| crystal | case | theory | remark | d_min(Ta–Si), adsorbate Ta to surface Si [angstrom] | shortest bond from adsorbate Ta to surface Ta [angstrom] | intra-adsorbate Ta–F bond length [angstrom] |
|---|---|---|---|---|---|---|
| TaF adsorbed on silicon-terminated TaSi₂(101̄2) after deposition of 15.7 at./nm² of silicon | supercell area of 1.53 nm² | rev-vdW-DF2 | the layer has a lower arrangement that the search missed; the layer is metastable | 2.52 | 3.33 | 1.91 |